With PBEsol on r2SCAN+rVV10 geometries, we obtain for a slab model of the orthorhombic Pca21 HfO2 (001) surface (free-standing, 6 cation layers) (polar axis c, 1×2 cell, with 2 × (OH⁻ added on the positive face and H⁺ added on the negative face), doped with 1 Y for Hf and 1 interstitial H per 52 Å² cell, dopants in the outermost cation layer at the polarization's negative face) (remark: not checked against measurements) a solution energy (taking up bixbyite Y2O3 and H2O and giving off monoclinic HfO2) of -1.614 eV per Y.